First-principles data

Task: estimate the PBEsol result for MgCdS2 (space group P-4m2) (+2% biaxial strain in the (001) plane).
Answer: strain normal to the (001) plane -3.146 %

Task: estimate the PBEsol result for ordered ZnS₀.₅Se₀.₅ (space group P4̄m2, no. 115) (ε_biax = -2% in the (001) plane).
Answer: strain normal to the (001) plane 2.392 %

Q: What does PBEsol give for MgNaAs (space group P4/nmm, no. 129) (ε_biax = +2% in the (001) plane)?
A: The strain normal to the (001) plane is -1.258 %.

Q: What does PBEsol give for Hf₂Ge (space group I4/mcm, no. 140) (ε_biax = +1.2% in the (001) plane)?
A: The strain normal to the (001) plane is -0.621 %.